First-principles data

formula, space group, system, observed, theory, remark, result
MnCo3PbGa3, R3, +1% equibiaxial strain in (0001), -, PW91, doubtful, density of states within about 0.2 eV of the Fermi level 0.476 states/eV per atom; spin polarisation near the Fermi level -15.46 %
Re2MoO9, I4/mmm, "ordered, space group I4/mmm, 67% unlike pairs", -, DFT-r2SCAN, doubtful: it includes the strain energy of another functional's geometry, formation energy -1.81 eV per atom
InBN2, R3m, -, -, PET-OMat-S (machine-learned potential), -, volume 10.8 Å³ per atom
CdS, Fm-3m, on the lattice of CaS, "unstrained CdS (wurtzite, P63mc): band gap = 2.42 eV (at Γ)", DFT-PBE, -, theoretical smallest direct gap 0.875 eV
RuCoNiSi6, P3m1, under 4.5 GPa, -, DFT-r2SCAN, -, volume 13.1 Å³ per atom
SrEuAl8, Cmmm, "-4.5% biaxial strain in (001), no Poisson relaxation", -, DFT-PBE, doubtful, density of states within about 0.2 eV of the Fermi level 0.323 states/eV per atom; spin polarisation near the Fermi level 24.32 %
ordered Al0.5InGa0.5O3, R3, -, -, DFT-PBE, -, density 6.254 g/cm³; mean distance to the nearest neighbour 1.995 Å; lattice constant a 5.282 Å; lattice constant c 13.92 Å; mean distance from the Al site to its 6 nearest neighbours 1.968 Å
alpha-Cr, -, -, -, DFT-PBEsol, doubtful, "density of states within about 0.2 eV of the Fermi level 0.699 states/eV per atom; mean Fermi velocity 5.215 10⁵ m/s; Drude plasma energy (mean over directions) 7.044 eV; resistivity times mean free path, ρλ (mean over directions) 6.001 10⁻¹⁶ Ω m²"